{"formula": "amorphous In-Ga-Zn oxide (In:Ga:Zn = 3:1:1)", "case": "O atom (bonded to 4 In; 3.26 Å from the defect) at interstitial H (charge +1; as a hydroxyl; nearest metals In at 2.6 Å, In at 2.6 Å, In at 3.0 Å, Ga at 3.2 Å and In at 3.8 Å)", "xc": "LAK on r2SCAN geometries", "remark": "such values missed their lab check; a learned potential made the glass", "¹⁷O quadrupole coupling C_Q (eQV_zz/h) [MHz]": -1.18}
{"formula": "Cl substituting for Co at the coincidence interface of Si-terminated CoSi2(111) with N-terminated wurtzite AlN(000-1)", "case": "one solute atom per 1.10 nm², matched at 9:13 surface cells, rotated by 13.9°, AlN strained by 0.7% and 0.7%", "xc": "r2SCAN meta-GGA", "remark": "not checked against measurements; an idealized interface, with no sites tried inside the AlN; the conductor would break within itself first", "ΔE_FS of a substitutional solute, bulk CoSi2 site to CoSi2 fracture surface (negative if bound) [eV]": -4.14}
{"formula": "low-density a-InGaZnO4 model with ρ = 5.24 g·cm⁻³", "case": "Ga atom (bonded to 4 O; 3.37 Å from the defect) at an O vacancy (charge +2; the missing O was bonded to 1 In, 1 Ga and 1 Zn; nearest metals In at 2.3 Å, Zn at 2.4 Å, Ga at 2.8 Å, In at 3.1 Å and Ga at 3.4 Å)", "xc": "r2SCAN meta-GGA", "remark": "not checked against measurements; a learned potential made the glass; without the cell's charged background, about 0.2 eV higher per unit of positive charge; with the core hole its sign may differ", "initial-state ΔBE(Ga 1s) vs. the Ga mean in the defect-free film [eV]": 0.30, "defect-induced initial-state shift in the Ga 1s binding energy of the same atom [eV]": 0.34}
{"formula": "amorphous SiO2 film surface with an areal OH density of 4.1/nm²", "case": "(cyclopentadienyl)tris(dimethylamido)hafnium adsorbed on a full inhibitor layer of benzotriazole (bound by benzotriazole + OH* → C6H4N3* + H2O; 2.1 per nm²), 1.45 nm² cell, gas at 10 Pa", "xc": "transition-state theory on optB88-vdW//r2SCAN+rVV10", "remark": "not checked against measurements; one patch of a glass that a learned potential made; the slab has a lower form; with estimated vibrations", "common logarithm of the fraction of sites occupied by the intact molecule at equilibrium at 250 °C, disregarding reactions": -3.0}
{"formula": "tausonite (SrTiO3)", "case": "Pb dopant on a Sr site", "xc": "DD-RSH-CAM", "remark": "a further charge may be stable", "only stable charge state q [e]": 0.00}
{"formula": "W", "sg": "Im-3m", "case": "Cu substitutional", "xc": "r2SCAN meta-GGA", "q_Bader(Cu) [e]": -0.23, "local magnetic moment on Cu [μB]": 0.0, "relaxation volume [Å^3]": -2.7, "d_min(Cu-W) [Å]": 2.75}
{"formula": "reaction [Ir(H2O)6]³⁺ + Cl⁻ ⇌ [IrCl(H2O)5]²⁺ + H2O in aqueous solution", "xc": "r2SCAN-D4/SMD//B3LYP-D4 with 12 explicit outer waters", "remark": "the same calculation in ωB97M-V/SMD missed its lab check; the method's mean absolute error on like measurements is 1.9 log units", "log10 K_assoc at T = 25 °C": 3.7}
{"formula": "Si0.5Ge0.5(100)-(2×1):H (one H per dimer atom)", "case": "etch step (*Si)2SiF2 + HF(g) → (*Si)SiF3 + *SiH (HF breaking the Si-Si back bond; once the site has reacted with 1 HF), at the Si that starts bonded to F at 1.60, F at 1.61, Si at 2.34 and Si at 2.35 Å, whose 2.35 Å bond breaks, 1.22 nm² cell", "xc": "r2SCAN+rVV10", "remark": "this method missed its lab check on barriers; a lower path may exist; one random arrangement of the alloy", "reaction barrier measured from the adsorbed initial state [eV]": 1.53, "saddle-point energy relative to the separated-reactant asymptote [eV]": 1.21, "backward activation energy E_a,b [eV]": 2.51}
{"formula": "amorphous HfO2 film surface with an areal OH density of 6.7/nm²", "case": "reaction O-H* + Hf(NMe2)4 → O-Hf(NMe2)3* + HNMe2 (Hf(NMe2)4 = tetrakis(dimethylamido)hafnium) at a full inhibitor layer of methanesulfonic acid (bound by MeSO3H + OH* → CH3SO3* + H2O; 4.2 per nm²), less one molecule per cell,, 1.19 nm² cell, gas at 10 Pa", "xc": "transition-state theory on HSE06-D3(BJ)//r2SCAN+rVV10", "remark": "not checked against measurements; an unconfirmed saddle; one patch of a glass that a learned potential made; the reference layer relaxed to a lower form; the separated products may be too high; with estimated vibrations", "log10 of the net rate per site in s⁻¹ at 150 °C, ignoring competing reactions": -3.0, "log10 of the net rate per site in s⁻¹ at 250 °C, ignoring competing reactions": -3.8, "log10 of the net rate per site in s⁻¹ at 350 °C, ignoring competing reactions": -4.4}
{"formula": "H_ad–Zr_W complex, free-standing 2H-phase WS2 single layer", "xc": "HSE06 hybrid DFT", "remark": "depends on the cell's size; the same atoms are lower as another defect; such values missed their lab check", "(0/+) thermodynamic transition level above the valence band edge [eV]": -0.14, "(0/+) thermodynamic transition level below the conduction band edge [eV]": 2.50, "(+1/0) charge transition level relative to the vacuum level [eV]": -6.25}
{"formula": "hafnium zirconium oxide (HfZrO4)", "sg": "P-1", "case": "Ta dopant on a Hf site, an ordered alloy", "xc": "DD-RSH-CAM", "remark": "spin-orbit coupling matters here, and is left out; less sure for a partly filled d or f shell; this method missed its lab check", "(0/+) thermodynamic transition level above the valence band edge [eV]": 5.21, "(0/+) thermodynamic transition level below the conduction band edge [eV]": 1.31, "(-/0) thermodynamic transition level above the valence band edge [eV]": 5.75, "(-/0) thermodynamic transition level below the conduction band edge [eV]": 0.76}
{"formula": "corundum (Al2O3)", "case": "Na dopant on an Al site, charge -2, no free-carrier scattering, 1e20 defects/cm³, averaged over directions", "xc": "PBEsol (partly with r2SCAN force constants) + T-matrix and Boltzmann transport", "remark": "the same calculation in r2SCAN missed its lab check on dopants that give free carriers; the defect's scattering is probably a little low", "lattice thermal conductivity κ_L at 200 K [W/mK]": 55.4, "lattice thermal conductivity κ_L at 400 K [W/mK]": 22.5, "lattice thermal conductivity κ_L at 600 K [W/mK]": 14.8}
{"formula": "baddeleyite (ZrO2)", "case": "complex of interstitial O and a Si dopant on a Zr site, in its lowest form at each charge", "xc": "DD-r2SCAN", "remark": "the supercell may bias an open shell's anisotropy; not checked against measurements", "lowest principal value of the force dipole tensor at defect charge q = +1, Fermi level at the top of the valence band (positive when it dilates the crystal) [eV]": -9.9, "intermediate principal value of the force dipole tensor (elastic dipole, positive for dilation of the crystal) in the +1 charge state, E_F at the valence band top [eV]": -4.8, "largest principal value of the elastic dipole tensor in charge state +1 with the Fermi level at the VBM (positive for lattice expansion) [eV]": 11.3}
{"formula": "gaseous GeOCl2", "case": "name: dichlorooxogermanium", "xc": "binary-encounter-Bethe (BEB) theory on Hartree-Fock orbitals with an ωB97M-V threshold", "remark": "not checked against measurements", "Maxwellian-averaged ionization rate coefficient at an electron temperature of 2 eV [m³/s]": 1.1e-16, "Maxwellian-averaged ionization rate coefficient at an electron temperature of 3 eV [m³/s]": 1.2e-15, "Maxwellian-averaged ionization rate coefficient at an electron temperature of 5 eV [m³/s]": 1e-14, "Maxwellian-averaged ionization rate coefficient at an electron temperature of 10 eV [m³/s]": 6.1e-14}
{"formula": "SiO2 on Si0.75Ge0.25(001) strained to Si", "case": "Si dangling bond (backed by two Si and one Ge, a centre of the Pb family) near the interface, 0.9 Å into the Si0.75Ge0.25 from interface 1, total charge 0, reaction: Si-Cl + H2O → Si-OH + HCl", "xc": "RPBE", "remark": "one path at one site in one model; not checked against measurements", "E_TS − E_IS [eV]": 0.63, "energy of the transition state relative to the final state [eV]": 0.12, "reaction energy, ΔE [eV]": 0.51}
{"formula": "third transition state in the aqueous cleavage of the Si-N bond of Si(NH2)3-NH2 (a cluster model of silicon nitride) by two HF", "case": "3 further explicit waters, etchant at 1 mol/L, its parts already together, associative path; at this point: Si-N breaks", "xc": "B3LYP-D4/C-PCM", "length of the Si–N bond to the leaving group [Å]": 3.053, "abs(ν_imag) [cm^-1]": 97}
{"formula": "ZrO2 (polar orthorhombic Pca2₁) doped with Al on 6.25% of the cation sublattice and charge-balanced by vacancies on 1.56% of O sites", "case": "(001) film at 0% biaxial strain, one quasi-random Zr30Al2O63 cell, uniform polarization reversal with oxygen crossing the cation planes, through Pbcm", "xc": "DFT-LDA", "remark": "not checked against measurements", "energy barrier for polarization reversal [meV per formula unit]": 126.3, "energy difference between the reversed and initial states at fixed dopant positions [meV per formula unit]": 15.1, "half the switched polarization along c [μC/cm²]": 71.9}
{"formula": "gas-phase dissociation Rh(Me-amd)⁺ → Rh⁺ + Me-amd", "case": "Me-amd: N,N'-dimethylacetamidinato", "xc": "ωB97M-V//ωB97X-D3(BJ)", "remark": "not checked against measurements; an atom's spin-orbit lowering may be too small", "dissociation energy at 0 K [eV]": 3.83}
{"formula": "Ga2O3 in the amorphous state", "case": "Ga atom (bonded to 4 O; 3.81 Å from the defect) at an O vacancy (charge +2; the missing O was bonded to 3 Ga; nearest metals Ga at 1.9 Å, Ga at 2.0 Å, Ga at 2.1 Å, Ga at 2.7 Å and Ga at 2.9 Å)", "xc": "LAK on r2SCAN geometries", "remark": "such values missed their lab check; a learned potential made the glass", "⁷¹Ga quadrupolar coupling constant C_Q [MHz]": 18.0}
{"formula": "bare Ru(0001)", "case": "bis(ethylcyclopentadienyl)ruthenium adsorbed on a full inhibitor layer of 3-hexyne (bound by hexyne → C6H9* + ½ H2; 3.2 per nm²), less one molecule per cell,, 1.57 nm² cell, gas at 10 Pa", "xc": "transition-state theory on r2SCAN+rVV10", "remark": "not checked against measurements; with estimated vibrations", "common logarithm of the fraction of sites occupied by the intact molecule at equilibrium at 250 °C, disregarding reactions": -7.9}
{"formula": "clean Pt(111) surface", "case": "one impact of a neutral 14.3 eV Xe atom, incident at 45° from the normal, on a line that passes 1.09 Å from Pt at the top and 1.00 Å from Pt at the top, slab at 0 K, depths below the host's highest atom, negative above it", "xc": "r2SCAN molecular dynamics", "remark": "one trajectory, not a mean", "potential energy change at 1.3 fs [eV]": -0.06, "potential energy change at 16.5 fs [eV]": -0.10, "potential energy change at 30.6 fs [eV]": -0.11, "potential energy change at 44.8 fs [eV]": 0.01, "potential energy change at 59 fs [eV]": 0.45, "potential energy change at 73.7 fs [eV]": 2.47}
{"formula": "a-Si3N4 with an areal density of 4.3 per nm² for NH2 and 4.3 per nm² for NH", "case": "reaction N-H* + HfCl4 → N-HfCl3* + HCl at a full inhibitor layer of benzotriazole (bound by benzotriazole + NH2* → C6H4N3* + NH3; 3.4 per nm²), less one molecule per cell,, 1.16 nm² cell", "xc": "rev-vdW-DF2//r2SCAN+rVV10", "remark": "not checked against measurements; its edge-sharing tetrahedra may be unusually reactive; one patch of a glass that a learned potential made; the slab has a lower form", "ΔE_r for non-interacting reactants going to non-interacting products [eV]": 0.48}
{"formula": "In-Zn-O in the amorphous phase (In:Zn at. ratio 1:1)", "case": "O atom (bonded to 3 In and 2 Zn; to 2 In and 2 Zn without the defect; 2.60 Å from the defect) at an O vacancy holding two H (charge 0; as two H on metals; the missing O was bonded to 4 In; nearest metals In at 2.1 Å, In at 2.2 Å, In at 2.2 Å, In at 2.3 Å and Zn at 3.5 Å)", "xc": "r2SCAN meta-GGA", "remark": "such values missed their lab check; a learned potential made the glass", "¹⁷O quadrupole coupling C_Q (eQV_zz/h) [MHz]": -2.93, "quadrupolar asymmetry parameter η_Q": 0.73}
{"formula": "aqueous cleavage of the B-O bond of [B(OH)3-OSiH3]⁻ (a cluster model of borosilicate glass) by acid hydrolysis with H3O⁺", "case": "3 further explicit waters, etchant at 1 mol/L, dissociative path", "xc": "ωB97M-V/C-PCM//B3LYP-D4", "remark": "this method missed its lab check", "largest free energy barrier at 25 °C measured from the reactants or any preceding minimum [kJ mol⁻¹]": 36.2, "log10 of the pseudo-first-order Eyring rate constant per bond in s⁻¹ at 25 °C and 1 mol/L etchant": 6.5}
{"formula": "rhombohedral BaTiO3", "case": "Al dopant on a Ti site", "xc": "HSE06 hybrid DFT", "remark": "the host's gap is unsure; not checked against measurements", "(-/+) thermodynamic transition level above the valence band edge [eV]": 0.98, "(-/+) thermodynamic transition level below the conduction band edge [eV]": 3.31}
{"formula": "a (100) superlattice of anatase TiO2 and ZrO2", "case": "1 and 1 cation planes in turn, stress-free, space group P21/m, the ideal anatase cell's axes", "xc": "PBEsol on r2SCAN+rVV10 geometries", "remark": "this method missed its lab check", "ε_∞ along a": 5.28, "electronic dielectric constant ε_∞ along b": 5.48, "ε_∞ along c": 5.08}
{"formula": "amorphous In-Zn oxide (In:Zn = 2:1)", "case": "Zn atom (bonded to 4 O at 1.96 to 2.10 Å), defect-free, quenched sample 2", "xc": "r2SCAN meta-GGA", "remark": "such values missed their lab check; a learned potential made the glass", "⁶⁷Zn quadrupolar coupling constant C_Q [MHz]": 28.7, "quadrupolar asymmetry parameter η_Q": 0.20}
{"formula": "the aqueous cleavage of the Si-Ge bond of Si(GeH3)(OH)2-GeH3 (a cluster model of SiGe) by NH2O⁻", "case": "3 further explicit waters, etchant at 1 mol/L, associative path", "xc": "ωB97M-V/C-PCM//B3LYP-D4", "remark": "this method missed its lab check", "free energy of the pre-reaction complex with respect to the isolated reactants at 25 °C [kJ mol⁻¹]": -38.1, "G(TS1) − G(separated reactants) for Si–O bond formation with H transfer at 25 °C [kJ mol⁻¹]": 7.5, "free energy of intermediate 1 (adduct) at 25 °C with respect to the separated reactants [kJ mol⁻¹]": -25.5, "ΔG_TS2 relative to the free reactants (Si-Ge breaking, T = 25 °C) [kJ mol⁻¹]": -24.6, "ΔG(IM2) relative to isolated reactants (bond cleaved, new group on central atom, T = 25 °C) [kJ mol⁻¹]": -56.7, "G_rel of the 3rd TS (H transfer, T = 25 °C, zero at separated reactants) [kJ mol⁻¹]": -42.2}
{"formula": "Si", "case": "Te substitutional, with the pure elements as reservoirs", "xc": "HSE06 hybrid DFT", "remark": "not checked against measurements", "formation energy with the Fermi level at midgap [eV]": 1.73, "most stable charge state with the Fermi level at midgap [e]": 2, "formation energy at the VBM for charge state +2 [eV]": 0.59, "formation energy at the VBM for charge state +1 [eV]": 1.26, "formation energy at the VBM for charge state 0 [eV]": 2.21}
{"formula": "the gas-phase dissociative ionization e⁻ + CF2Br2 → CFBr2 + F⁺ + 2 e⁻", "xc": "r2SCAN-D4//ωB97X-D3(BJ)", "thermochemical threshold at 0 K [eV]": 22.23}
{"formula": "pristine (010) facet of Pnma NiSi (smallest lattice constant b)", "case": "C atom (bonded to H and 2 C, and to Ni of the surface) of intact adsorbed hexafluoroacetylacetone (enol), coverage 0.89 per nm²", "xc": "r2SCAN ΔSCF on r2SCAN+rVV10 geometries", "remark": "not checked against measurements; the thin slab distorts; the surface is metastable, as it has a lower form", "core-level C 1s binding-energy shift (relative to C bonded to H and 2 C in gaseous Hhfac, after adding the adsorbate-free surface's work function) [eV]": -2.39, "initial-state part of the C 1s shift (relative to C bonded to H and 2 C in gaseous Hhfac, after adding the adsorbate-free surface's work function) [eV]": 0.62, "final-state (screening) part of the C 1s shift (relative to C bonded to H and 2 C in gaseous Hhfac, after adding the adsorbate-free surface's work function) [eV]": -3.01}
{"formula": "Cd + Lu system (two neutral atoms in free space)", "case": "lowest electronic state found, classical scattering by the repulsive part of the potential, by centre-of-mass energy", "xc": "scalar-relativistic MP2", "remark": "not checked against measurements", "diffusion cross section at 100 eV [Å²]": 5.21}